Simulation summary

We ran r2SCAN meta-GGA on tetragonal ordered Ta₀.₅Nb₀.₅O₂(110) (I4₁) and found that its specific surface energy is 1.13 J m-2.
When the (001) surface of Na4WO5 (P-1) is calculated with r2SCAN meta-GGA, the specific surface energy is 0.64 J m-2.